Formula & Theory & Remark & Thermochemical onset at 0 K [eV] \\
\hline
Cl⁻ production by DEA to gas-phase YCl$_3$(NH$_3$) with YCl$_2$(NH$_3$) as the neutral fragment & CCSD(T)//ωB97X-D3(BJ) & not checked against measurements & 2.17 \\
gas-phase dissociative ionization e⁻ + GeH(NMe2)2 → Ge(NMe2)2⁺ + H + 2 e⁻ & ωB97M-V//ωB97X-D3(BJ) & not checked against measurements & 8.62 \\